Computed values

| crystal | symmetry | system | functional | mean screening shift of Mg 2p3/2 [eV] |
|---|---|---|---|---|
| rhombohedral Ho3Mg2P4 | No. 166 | element: Mg | r2SCAN | 0.66 |
| Ho5Mg3P5S2 | P3m1 | element: Mg | r2SCAN | 0.60 |